compound; system; functional; remark; mean ICOHP of the intact back bonds to Ge before the modification (surface Ge bonded to 1 I of the added atoms) [eV]; mean ICOHP of the intact back bonds to Ge after the modification (surface Ge bonded to 1 I of the added atoms) [eV]
partially I-substituted Ge(111):H (one H per top Ge atom, 0.8 H nm⁻² exchanged for I); A = 1.25 nm² per surface cell; r2SCAN+rVV10; from a provisional projection; -5.29; -5.26